Simulation summary

We ran r2SCAN meta-GGA on a-In-Ga-Zn-O (In:Ga:Zn = 10:1:1) containing an Cl_i defect (remark: a learned potential made the glass; not checked against measurements; a lower hop is often missed; one hop doesn't show how mobile it is) and found that its standard deviation over sites of the lowest single-hop barrier for Cl migration, charge -1 is 0.64 eV.

We ran ωB97M-V/SMD//B3LYP-D4 on the third transition state in the aqueous cleavage of the Hf-O bond of Hf(OSiH3)2(OH)-OSiH3 (a cluster model of a silicate of Hf) by F⁻ (3 further explicit waters, etchant at 1 mol/L, a path on which the metal first binds the new group; at this point: Hf-O breaks) and found that its Wiberg bond order (WBO) of the hafnium–oxygen bond to the leaving group is 0.05, its charge of the central Hf in Knizia's intrinsic atomic orbital scheme is 1.76 e and its charge of the departing O atom in the intrinsic atomic orbital basis is -0.89 e.

When the reaction ZrCpCl3* + H* → ZrCl3* + CpH* on Si-terminated ZrSi2(021) (axes c < a < b) is calculated with RPBE//rev-vdW-DF2 (remark: the saddle is only one stage's, and another may be higher; DFT didn't follow the whole path), the activation energy relative to the separately adsorbed reactants is 2.15 eV.

We ran r2SCAN+rVV10 on the reaction SiCl3CH3(g) → SiCl2CH3* + Cl* (dissociative adsorption; SiCl2CH3 goes to the C atom and Cl to the Si atom) at two bonded surface atoms (bare Si and bare C) on (112̄0)-oriented 4H-SiC with an otherwise H-saturated surface (1.07 nm² supercell) (remark: its k-points omit Γ, so the gap may be too wide) and found that its ε_HOMO of the starting slab relative to the vacuum level is -5.05 eV and its energy of the slab's lowest unoccupied state relative to the vacuum level before reaction is -3.04 eV.

When an O atom (neighbours Ga at 1.88 Å (which has 5 O), Ga at 1.91 Å (4 O), Ga at 2.00 Å (4 O); 2.5 Å from the defect) at interstitial H (charge -1; as H on metal; nearest metals Ga at 1.6 Å, Ga at 2.3 Å, Ga at 2.4 Å, Ga at 2.8 Å and Ga at 3.0 Å) in amorphous oxide of In and Ga in the atomic ratio 1:5 is calculated with LAK ΔSCF on r2SCAN geometries (remark: not checked against measurements; a learned potential made the glass; usually not the lowest form at this charge; without the cell's charged background, about 0.2 eV higher per unit of positive charge), the oxygen 1s core-level binding energy minus its mean value in the film without defects is -0.49 eV.

When N on O's site next to interstitial H in alpha-quartz GeO2 (P3121) (charge +1, C1 symmetry, atom: the defect's H, with 1 N as neighbours) is calculated with r2SCAN meta-GGA, the H···A distance (A = nearest acceptor faced by N–H, here O) is 2.14 Å, the N···O distance to the nearest acceptor that the N–H bond points toward is 3.14 Å and the N-H···O angle to the nearest acceptor that the N-H bond points toward is 160 deg.

When the reaction W(CH3)6(g) + 3/4 (CH3)3CNH2(g) → W(s) + 3 CH3CH2CH3(g) + 3/4 NH3(g) is calculated with ωB97M-V with measured sublimation enthalpies (remark: this method missed its lab check), the ΔHr at 298 K is -5.63 eV.

When interstitial Al in wurtzite AlN (P63mc) (net spin 1 μB at charge +2 and 0 μB at charge +1) is calculated with HISS + one-dimensional multiphonon theory with HSE06 coupling (remark: one charge is never the lowest (negative U); other routes probably dominate; such values missed their lab check badly, and real capture can be far faster), the electron trapping cross-section at 300 K, direct multiphonon mechanism, trap charge +2 before capture is 2.3e-17 cm².

We ran r2SCAN meta-GGA on an O atom (bonded to 1 Ga and 2 Zn; 3.76 Å from the defect) at an O vacancy holding one H (charge -1; as H on metal; the missing O was bonded to 1 In, 1 Ga and 1 Zn; nearest metals Ga at 1.7 Å, In at 2.2 Å, Zn at 2.4 Å, Zn at 3.1 Å and Zn at 3.2 Å) in amorphous indium gallium zinc oxide with an atomic ratio of In:Ga:Zn = 1:1:2 (remark: not checked against measurements; a learned potential made the glass; it may ionize in a larger cell; metals trap two of the electrons, and in HSE06 such forms are almost never as stable as charge +1; without the cell's charged background, about 0.2 eV higher per unit of positive charge; with the core hole its sign may differ) and found that its O 1s binding energy shift in the initial-state approximation, relative to the O mean in the pristine film is -0.74 eV and its ΔEB(O 1s, initial state) with respect to the same site in the defect-free cell is -0.22 eV.

We ran r2SCAN-D4/SMD//B3LYP-D4 with 12 explicit outer waters on the ionization equilibrium [Ca(C₂H₃O₂)(H₂O)₆]⁺ ⇌ H⁺ + [Ca(C₂H₃O₂)(OH)(H₂O)₄] + H₂O in aqueous media (ligand, in any protonation state: acetate) (remark: the same calculation in ωB97M-V/SMD missed its lab check; the method's mean absolute error on like measurements is 2.6 log units) and found that its pKa (25 °C) is 9.9.

When a Ta–Ga defect pair (TaZr–GaZr) in m-zirconium(IV) oxide (charge -1, spin 1/2, about C1 symmetry, nucleus: Zr with 7 O at 2.04 to 2.28 Å, 3.42 Å from the atom with the most spin) is calculated with HSE06 hybrid DFT (remark: hardly checked against measurements for such a metal; the isotropic part lacks core polarization), the ⁹¹Zr dipolar hyperfine term T (A∥ = a_iso + 2T) is 0.59 MHz.

We ran r2SCAN+rVV10//rev-vdW-DF2 on the elementary step Pt(CH₂CHCH₂)₂* + H* → Pt(CH₂CHCH₂)* + CH₃CHCH₂* on Pt(111) (remark: the same calculation in rev-vdW-DF2 missed its lab check; the saddle is only one stage's, and another may be higher; DFT didn't follow the whole path) and found that its activation energy relative to the separately adsorbed reactants is 1.16 eV.